Calculated properties

* surface reaction BH<sub>3</sub>_ads → BH<sub>2</sub>_ads + H_ads on single-crystal Mo(321): rev-vdW-DF2 B–H distance in the transition state, breaking bond 1.68 Å, magnitude of the imaginary frequency at the transition state in the rigid-slab approximation 534 cm⁻¹, net Bader charge of the adsorbate at the transition state -0.93 e, zero-point energy correction to the forward activation energy -0.06 eV